First-principles data

Zn4La4Si3Ge in C2 by hybrid DFT (HSE06) (remark: doubtful: the cells may differ in a second way, such as a distortion that only some of them made, so their differences needn't come from the stated change) => enthalpy of mixing ΔH_mix from the I-4m2 end members LaZnSi and LaZnGe 0.064 meV per atom